Simulation summary

Cs7GdO5 in F-43m, cubic / DFT (PBE) / formation energy from the elements -1.4 eV atom⁻¹